Task: estimate the rev-vdW-DF2//r2SCAN+rVV10 result for the reaction MoCl5 → MoCl4* + Cl* at a full inhibitor layer of imidazole (bound by imidazole → C3H3N2* + ½ H2; 3.9 per nm²) on bare (100) face of TiN (cell footprint 1.78 nm²) (remark: not checked against measurements; other bonds change too).
Answer: final-state energy with products adsorbed, relative to reactants at infinite separation -1.85 eV

Task: estimate the rev-vdW-DF2//r2SCAN+rVV10 result for the reaction [C8H17S]* + Hf(NMe2)4 → NMe2* + [C8H17S]Hf(NMe2)3 (Hf(NMe2)4 = tetrakis(dimethylamido)hafnium) at a full inhibitor layer of 1-octanethiol (bound by OctSH → C8H17S* + ½ H2; 6.1 per nm²), less one molecule per cell, on bare W(110) (1.48 nm² cell) (remark: not checked against measurements; an inhibitor lifts off the surface, over an unknown barrier; from a constrained structure, not a true saddle).
Answer: apparent activation energy relative to the separated reactants 6.20 eV and energy barrier with respect to the adsorbed state 6.72 eV

Q: What does transition-state theory on r2SCAN+rVV10 give for methoxo(methyl)bis(methylcyclopentadienyl)hafnium adsorbed on alpha-cristobalite SiO₂(101) with 4.9 surface hydroxyls per nm² present as single silanols (cell footprint 1.63 nm²) (remark: not checked against measurements)?
A: The Arrhenius desorption activation energy of the intact molecule at 250 °C is 1.03 eV, the log10(A_des / s⁻¹) for molecular desorption at 250 °C is 19.5, the log10(k_des/s⁻¹) for molecular desorption at 150 °C is 7.3, the log10(k_des/s⁻¹) for molecular desorption at 250 °C is 9.6, the log10(k_des/s⁻¹) for molecular desorption at 350 °C is 11.2 and the log10(k_des/s⁻¹) for molecular desorption at 450 °C is 12.3.

Q: What does transition-state theory on optB88-vdW//r2SCAN+rVV10 give for tris(tert-butoxy)(hydroxy)silane adsorbed on a full inhibitor layer of aniline (bound by aniline → C6H6N* + ½ H2; 1.9 per nm²), less one molecule per cell, on clean (0001) surface of ruthenium (cell footprint 1.57 nm², gas pressure set to 10 Pa) (remark: not checked against measurements; with estimated vibrations)?
A: The log10 of the fractional coverage of physisorbed or chemisorbed intact molecules in equilibrium with the gas at 250 °C, not counting reactions is 0.0.

Task: estimate the HSE06-D3(BJ)//r2SCAN+rVV10 result for the reaction O-H* + MoO2Br2 → O-MoO2Br* + HBr on wz-CoO(0001) with 5.7 bridging OH nm⁻², as a model of the native oxide on cobalt (cell footprint 1.40 nm²) (remark: not checked against measurements; other bonds change too).
Answer: overall energy change of reaction from isolated reactants to isolated products -0.95 eV

Q: What does HSE06-D3(BJ)//r2SCAN+rVV10 give for the reaction [C4H12NSi]* + Ru(tmm)(CO)3 → [C4H12NSi]Ru(tmm)(CO)2* + CO (Ru(tmm)(CO)3 = tricarbonyl(trimethylenemethane)ruthenium) at a full inhibitor layer of bis(dimethylamino)dimethylsilane (bound by SiMe2(NMe2)2 + H* → SiC4H12N* + C2H7N; 2.0 per nm²), less one molecule per cell, on a-MoO₃ with 4.1 OH/nm² (Mo native oxide model) (cell footprint 1.46 nm²) (remark: not checked against measurements; from a constrained structure, not a true saddle; its electronic state is in doubt; one patch of a glass that a learned potential made)?
A: The apparent activation energy relative to the separated reactants is 0.78 eV and the energy barrier with respect to the adsorbed state is 1.75 eV.

Q: What does optB88-vdW//r2SCAN+rVV10 give for the reaction C5H7O2* + H2O → Hacac + OH* at a full inhibitor layer of acetylacetone (enol) (bound by Hacac → C5H7O2* + H*; 2.6 per nm²) on bare C54-TiSi2(001) (1.57 nm² cell) (remark: r2SCAN+rVV10 missed its lab check on layers' densities and losses; includes a rearrangement of the surface; the slab has a lower form)?
A: The energy barrier with respect to the adsorbed state is 0.54 eV.

Q: What does transition-state theory on ωB97M-V//r2SCAN+rVV10 give for the reaction Hf(OtBu)4 → Hf(OtBu)3* + OtBu* (Hf(OtBu)4 = tetrakis(tert-butoxo)hafnium) on clean a-Al₂O₃ surface (cell footprint 1.11 nm², gas pressure set to 10 Pa) (remark: r2SCAN+rVV10 missed its lab check on sticking probabilities; an upper limit; crowded by its periodic images; no saddle was found; one patch of a glass that a learned potential made)?
A: The log10 of the net rate per site in s⁻¹ at 150 °C, ignoring competing reactions is 4.1, the log10 of the net rate per site in s⁻¹ at 250 °C, ignoring competing reactions is 4.0, the log10 of the net rate per site in s⁻¹ at 350 °C, ignoring competing reactions is 4.0 and the log10 of the net rate per site in s⁻¹ at 450 °C, ignoring competing reactions is 4.0.

Q: What does transition-state theory on optB88-vdW//r2SCAN+rVV10 give for Mo(CO)6 adsorbed on a full inhibitor layer of 2,2,6,6-tetramethyl-3,5-heptanedione (enol) (bound by Hthd → C11H19O2* + ½ H2; 1.3 per nm²) on bare Mo(110) (1.54 nm² cell) (remark: not checked against measurements; it binds more strongly between the inhibitors; with estimated vibrations)?
A: The log10(k_des/s⁻¹) for molecular desorption at 150 °C is 12.3.

Task: estimate the r2SCAN+rVV10 result for the reaction C2H5O* + H2O → EtOH + OH* at a full inhibitor layer of ethanol (bound by EtOH + OH* → C2H5O* + H2O; 4.5 per nm²) on hydroxylated ZrO₂(1̄11) in the monoclinic phase, with 4.5 bridging OH/nm² (cell footprint 1.33 nm²).
Answer: ΔE_ZPE of the transition state with respect to the isolated reactants 0.02 eV

Task: estimate the transition-state theory on ωB97M-V//r2SCAN+rVV10 result for HfCl4 adsorbed on a full inhibitor layer of pinacolborane (bound by HBpin + H* → BC6H12O2* + H2; 1.7 per nm²) on amorphous Si₃N₄ with 4.3×10¹⁴ cm⁻² NH₂ and 4.3×10¹⁴ cm⁻² NH (cell footprint 1.16 nm², gas pressure set to 10 Pa) (remark: not checked against measurements; one patch of a glass that a learned potential made; the slab has a lower form; with estimated vibrations).
Answer: log10 of the fractional coverage of physisorbed or chemisorbed intact molecules in equilibrium with the gas at 250 °C, not counting reactions 0.0

Task: estimate the transition-state theory on r2SCAN+rVV10 result for the reaction [C6H6N]* + CoCp(CO)2 → C5H5* + [C6H6N]Co(CO)2 (CoCp(CO)2 = dicarbonyl(cyclopentadienyl)cobalt) at a full inhibitor layer of aniline (bound by aniline → C6H6N* + ½ H2; 5.4 per nm²), less one molecule per cell, on clean (111) surface of copper (cell footprint 1.48 nm², gas pressure set to 10 Pa) (remark: not checked against measurements; a higher saddle may lie on the way; a lower path may exist; an inhibitor lifts off the surface, over an unknown barrier; from a constrained structure, not a true saddle; with estimated vibrations).
Answer: log10 of the net rate per site in s⁻¹ at 150 °C, ignoring competing reactions -24.6, log10 of the net rate per site in s⁻¹ at 250 °C, ignoring competing reactions -20.0 and log10 of the net rate per site in s⁻¹ at 350 °C, ignoring competing reactions -16.9

Q: What does ωB97M-V//r2SCAN+rVV10 give for the reaction O-[C3H9Si]* + Ru(EtCp)2 → O-Ru(EtCp)* + [C3H9Si]EtCp (Ru(EtCp)2 = bis(ethylcyclopentadienyl)ruthenium) at a full inhibitor layer of (dimethylamino)trimethylsilane (bound by SiMe3(NMe2) + H* → SiC3H9* + C2H7N; 3.1 per nm²) on hydroxylated monoclinic HfO2(-111), with 2.3 terminal OH and 2.3 bridging OH per nm² (1.31 nm² cell) (remark: not checked against measurements; crowded by its periodic images; from a constrained structure, not a true saddle)?
A: The energy barrier with respect to the adsorbed state is 6.16 eV.

Q: What does transition-state theory on optB88-vdW//r2SCAN+rVV10 (no better than guessing on published processes) give for the initial uptake of tetrakis(ethylmethylamido)hafnium with no inhibitor on bare Cu(111) versus α-cristobalite SiO2(101) with 4.9 NH2 per nm² (precursor supplied at 10 Pa) (remark: r2SCAN+rVV10 missed its lab check on sticking probabilities; first steps on ideal surfaces, not a film's selectivity; the slab has a lower form; this approach missed its lab check on selectivity; uptake on Cu(111) may be too high)?
A: The log10 of the uptake rate on Cu(111) over that on aminated cristobalite (150 °C) is 1.2, the log10 of the uptake rate on Cu(111) over that on aminated cristobalite (250 °C) is 2.7 and the log10 of the uptake rate on Cu(111) over that on aminated cristobalite (350 °C) is 3.4.

Q: What does optB88-vdW//r2SCAN+rVV10 give for the reaction Si-H* + MoOCl4 → Si-Cl* + MoHOCl3 on Si(100)-(2×1):NH₂,H (one pair per dimer, NH₂ confined to one side of the dimer row) (cell footprint 1.18 nm²) (remark: r2SCAN+rVV10 missed its lab check on barriers)?
A: The apparent activation energy relative to the separated reactants is -0.65 eV.

Task: estimate the HSE06-D3(BJ)//r2SCAN+rVV10 result for the reaction O-H* + Hf(NEtMe)4 → O-Hf(NEtMe)3* + HNEtMe (Hf(NEtMe)4 = tetrakis(ethylmethylamido)hafnium) on hydroxylated (0001) surface of wurtzite ZnO with 5.6 bridging OH groups per nm² (cell footprint 1.08 nm²) (remark: not checked against measurements; other bonds change too; the polar slab has an unscreened field).
Answer: final-state energy with products adsorbed, relative to reactants at infinite separation -3.50 eV, overall energy change of reaction from isolated reactants to isolated products -2.99 eV and energy of desorption of the volatile product 0.51 eV

Task: estimate the optB88-vdW//r2SCAN+rVV10 result for the reaction MoOCl4 → MoOCl3* + Cl* on distorted bare cubic TaN(100) surface (cell footprint 1.54 nm²) (remark: not checked against measurements; a structure isn't fully relaxed; its electronic state is in doubt; other bonds change too; the ideal slab's distortion is peculiar to this cell).
Answer: reaction energy from the separated reactants to the adsorbed products, with the surface annealed -7.40 eV

Q: What does transition-state theory on r2SCAN+rVV10 give for the reaction MoCl4* + H2 → MoHCl3* + HCl on disordered RuO2 layer on Ru(0001), with 3.8 OH per nm² (a model of ruthenium's native oxide), carrying the product of MoCl5 → MoCl4* + Cl* (cell footprint 1.57 nm², gas pressure set to 10 Pa) (remark: not checked against measurements; a lower path may exist; a structure isn't fully relaxed; its electronic state is in doubt; one patch of a glass that a learned potential made; the precursor's own reaction is doubtful)?
A: The log10 of the net rate per site in s⁻¹ at 150 °C, ignoring competing reactions is -12.3, the log10 of the net rate per site in s⁻¹ at 250 °C, ignoring competing reactions is -8.9, the log10 of the net rate per site in s⁻¹ at 350 °C, ignoring competing reactions is -6.6 and the log10 of the net rate per site in s⁻¹ at 450 °C, ignoring competing reactions is -5.0.

Task: estimate the r2SCAN+rVV10 result for PH3 adsorbed on chlorine-passivated Si₀.₅Ge₀.₅(100)-(2×1) surface with a single Cl on every dimer atom (cell footprint 1.22 nm²) (remark: not checked against measurements; one random arrangement of the alloy).
Answer: energy change on adsorption of the intact molecule (negative if bound) -0.15 eV

Task: estimate the HSE06-D3(BJ)//r2SCAN+rVV10 result for the reaction O-[C3H9Si]* + HfCl4 → O-HfCl3* + [C3H9Si]Cl at a full inhibitor layer of (dimethylamino)trimethylsilane (bound by SiMe3(NMe2) + H* → SiC3H9* + C2H7N; 2.3 per nm²) on rutile SnO₂(110), hydroxylated (terminal OH: 4.7 nm⁻², bridging OH: 4.7 nm⁻²) (cell footprint 1.29 nm²) (remark: not checked against measurements; sensitive to the slab's thickness; the top may be a constrained point on the way into the layer).
Answer: apparent activation energy relative to the separated reactants 0.87 eV